tetragonal YPt2B2C (No. 139)
functional: MN12-L
electronic density of states near the Fermi level (within about 0.4 eV): 0.291 states/eV per atom

LiNbO3-type ZnTiO3
functional: SCAN
remark: doubtful: it includes the strain energy of another functional's geometry
ΔH_f: -2.69 eV atom⁻¹
measured: ZnTiO3 (R-3): formation enthalpy -309.1 kcal/mol (298 K)